According to hybrid DFT (HSE06), a two-dimensional structure of chromium tribromide (CrBr<sub>3</sub>) (No. 148) (2-layer slab) has an electron affinity of 4.51 eV.
At the DFT-PBEsol level, a EuMnCoAs<sub>2</sub>(100) slab (No. 119) (film 3.9 angstroms in thickness) (remark: doubtful) shows a work function of 4.50 eV.
At the DFT-PBEsol level, a Sc<sub>2</sub>InN<sub>3</sub>(001) slab (No. 71) (film 14.4 angstroms in thickness) shows a calculated smallest direct gap of 0.313 eV.
According to DFT-PBE, the (11-20) surface of Cs2AgGaCl6 (P-3m1) (11.1 Å film) has a mean distance to the nearest neighbour of 2.617 Å, a distance between the film's outermost nuclei of 10.82 Å and a shortest distance between two atoms of 2.386 Å.
According to DFT-PBEsol, Mg<sub>2</sub>HfSiAs<sub>4</sub> (No. 82) has a longitudinal speed of sound in a polycrystal of 4.176 km/s, a transverse speed of sound in a polycrystal of 1.790 km/s and an elastic Debye temperature of 205.0 K.
According to DFT (r2SCAN), a neutral hydrogen interstitial (H<sub>i</sub>) in ThAu (No. 63) (24-atom supercell at +1.5% (001) epitaxial strain) has a density of states within about 0.4 eV of the Fermi level of 0.889 states/eV per atom.
According to PBEsol+D3, the (11-20) surface of Cd2Zn2S3Te (P3m1) (6.1 Å film) has an electron affinity of 3.77 eV.
At the EAM (force field) level, a Ni<sub>5</sub>Ag<sub>2</sub>(100) slab (No. 12) (film 10.2 angstroms in thickness) shows a surface energy of 1.53 J/m2.
According to DFT (LDA), a GaAlP<sub>2</sub>(11-20) slab (No. 156) (film 9.6 angstroms in thickness) has a surface energy of 0.95 J/m2.
According to AM05, a sheet of MoWS4 (C2/m) (1 layer) has an electron affinity of 4.05 eV.
At the r²SCAN+rVV10 level, a sheet of 1T-SnSe2 (P-3m1) (3 layers) shows a calculated smallest direct gap of 1.182 eV. When bulk SnSe2 (CdI2 type, P-3m1) is measured, the smallest direct gap is 1.62 eV (single crystal, 300 K, forbidden direct transitions, optical absorption edge).
At the DFT-PBE level, the (110) surface of NaLiCl2 (P4/mmm) (8.1 Å film) shows an electron affinity of 1.39 eV.